First-principles data

At the optB88-vdW//rev-vdW-DF2 level, the SiHCl3* → SiHCl2* + Cl* step on Si-terminated NbSi2(10-12) at a N(CH3)2 precoverage of 3.9 nm⁻² (1.53 nm² cell) (remark: the same calculation in rev-vdW-DF2 missed its lab check on clean surfaces' barriers; the surface itself rearranges; the layer rearranges into a higher form than its reference, and a lower one may exist; the barrier may be too low, as DFT didn't follow the whole path) shows a reverse activation energy relative to the separately adsorbed products of 1.52 eV. At the optB88-vdW//rev-vdW-DF2 level, the reaction Si2H6* + Cl* → SiH3SiH2* + HCl* on Si-terminated PtSi(011) (axes b < a < c) precovered with 6.3 Cl per nm² (1.58 nm² cell) (remark: the same calculation in rev-vdW-DF2 missed its lab check on clean surfaces' barriers; the barrier may be too high, as the path starts above the reactants' lowest state; the surface itself rearranges; the layer rearranges into a higher form than its reference, and a lower one may exist) shows a reverse activation energy relative to the separately adsorbed products of 1.14 eV. According to RPBE//rev-vdW-DF2, CH3OH* dissociation to CH2OH* + H* on CO/Mo(321) with 9.0 CO species/nm² (1.11 nm² cell) (remark: the layer rearranges into a higher form than its reference, and a lower one may exist; the layer has a lower arrangement that the search missed; the search may have missed a lower arrangement of the layer) has a reverse activation energy relative to the separately adsorbed products of 1.19 eV. At the RPBE//rev-vdW-DF2 level, the reaction OH* → H* + O* on Ru(10-15) precovered with 8.9 O per nm² (1.35 nm² cell) (remark: the layer rearranges into a higher form than its reference, and a lower one may exist; the barrier may be too high, as the path starts above the reactants' lowest state; the search may have missed a lower arrangement of the layer) shows a reverse activation energy relative to the separately adsorbed products of 0.63 eV. According to r2SCAN+rVV10//rev-vdW-DF2, the reaction Si3H8* → SiH3SiHSiH3* + H* on Si-terminated MnP-type RhSi(011) (axes b < a < c) precovered with 4.4 CH2CHCH2 per nm² (1.58 nm² cell) (remark: the same calculation in rev-vdW-DF2 missed its lab check on clean surfaces' barriers; the layer rearranges into a higher form than its reference, and a lower one may exist; a pose with a barely broken bond is lower; an adsorbed state may be short-lived; the saddle has no imaginary mode on a rigid slab; the barrier may be too low, as DFT didn't follow the whole path) has a reverse activation energy relative to the separately adsorbed products of 2.02 eV. At the RPBE//rev-vdW-DF2 level, AlH(CH3)2* ⟶ AlH(CH3)* + CH3* on Al/Rh-terminated RhAl(110) with a PF3 areal density of 3.0 per nm² (1.01 nm² cell) (remark: a bond is so stretched that an adsorbate may be little more than its pieces; the layer rearranges into a higher form than its reference, and a lower one may exist) shows a reverse activation energy relative to the separately adsorbed products of 0.82 eV. According to rev-vdW-DF2, the dissociation SiH2Cl2* → SiH2Cl* + Cl* on the mixed Ru/Si-terminated RuSi(110) surface (CsCl structure) precovered with 6.2 CO per nm² (0.97 nm² cell) (remark: this method missed its lab check on clean surfaces' barriers; the surface itself rearranges) has a reverse activation energy relative to the separately adsorbed products of 0.87 eV. At the RPBE//rev-vdW-DF2 level, the reaction AlH(CH3)2* → AlH(CH3)* + CH3* on Al/Ir-terminated IrAl(110) precovered with 7.8 Cl per nm² (1.02 nm² cell) (remark: the layer rearranges into a higher form than its reference, and a lower one may exist; the saddle has no imaginary mode on a rigid slab; the surface itself rearranges; the barrier may be too low, as DFT didn't follow the whole path) shows a reverse activation energy relative to the separately adsorbed products of 1.07 eV. According to optB88-vdW//rev-vdW-DF2, the decomposition of SiHCl3* to SiCl3* + H* over silicon-terminated tetragonal MoSi2(112) with preadsorbed fluorine (16.9 atoms/nm²) (1.24 nm² cell) (remark: the same calculation in rev-vdW-DF2 missed its lab check on clean surfaces' barriers; the surface itself rearranges; the layer rearranges into a higher form than its reference, and a lower one may exist; the layer has a lower arrangement that the search missed; may include a further rebuilding of the surface; further bonds break past the saddle) has a reverse activation energy relative to the separately adsorbed products of 2.17 eV. At the optB88-vdW//rev-vdW-DF2 level, the reaction HN(CH3)2* → N(CH3)2* + H* on Al-terminated γ-TiAl(110) precovered with 8.8 C per nm² (1.37 nm² cell) (remark: the same calculation in rev-vdW-DF2 missed its lab check on clean surfaces' barriers; the surface itself rearranges; the layer rearranges into a lower form than its reference; an adsorbed state may be short-lived; the layer has a lower arrangement that the search missed; counts from the reactant's rearranged layer; may include a further rebuilding of the surface; the layer is metastable) shows a reverse activation energy relative to the separately adsorbed products of 1.48 eV. According to RPBE//rev-vdW-DF2, NiCl2* dissociation into NiCl* and Cl* on Si-terminated NiSi2(111) with 7.8 preadsorbed H atoms per nm² (1.15 nm² cell) (remark: an adsorbed state may be short-lived; the layer rearranges into a higher form than its reference, and a lower one may exist) has a reverse activation energy relative to the separately adsorbed products of 0.79 eV. According to optB88-vdW//rev-vdW-DF2, Si2H6* dissociation to 2 SiH3* on Si-terminated C54-phase TiSi2(111) with a C6H6 coverage of 1.7 nm⁻² (1.82 nm² cell) (remark: the same calculation in rev-vdW-DF2 missed its lab check on clean surfaces' barriers; the saddle is mainly another motion than the bond's breaking; further bonds break past the saddle) has a reverse activation energy relative to the separately adsorbed products of 0.58 eV and an apparent activation barrier, referenced to the gas-phase reactant of -0.40 eV. According to RPBE//rev-vdW-DF2, TaCl5* dissociation into TaCl4* and Cl* on Al-terminated Al3Ta(110) with 4.3 preadsorbed I atoms per nm² (1.4 nm² cell) (remark: the layer rearranges into a higher form than its reference, and a lower one may exist; an adsorbed state may be short-lived; the top lies below the separated reactants or products) has a reverse activation energy relative to the separately adsorbed products of -0.89 eV. At the RPBE//rev-vdW-DF2 level, the reaction Co(CH3CH(CH3)NCHCNCH(CH3)CH3)* → Co* + CH3CH(CH3)NCHCNCH(CH3)CH3* on Co/Si-terminated CoSi(100) precovered with 12.8 Si per nm² (1.56 nm² cell) (remark: the surface itself rearranges; the layer rearranges into a higher form than its reference, and a lower one may exist; the path may rise further; only an estimate, as no saddle converged) shows a reverse activation energy relative to the separately adsorbed products of 1.82 eV. According to RPBE//rev-vdW-DF2, SiH3CH3* dissociation into SiH2CH3* and H* on Si-terminated CoSi2(111) with 5.4 preadsorbed Co atoms per nm² (1.12 nm² cell) (remark: the saddle has no imaginary mode on a rigid slab) has a reverse activation energy relative to the separately adsorbed products of 0.64 eV and an apparent activation barrier, referenced to the gas-phase reactant of -0.97 eV. At the optB88-vdW//rev-vdW-DF2 level, the surface reaction Si3H8(ads) → SiH3SiH2SiH2(ads) + H(ads) on Ni/Si-terminated NiSi(111) initially covered with 6.9 Cl adatoms per nm² (1.16 nm² cell) (remark: the same calculation in rev-vdW-DF2 missed its lab check on clean surfaces' barriers; the layer rearranges into a higher form than its reference, and a lower one may exist) shows a reverse activation energy relative to the separately adsorbed products of 0.53 eV.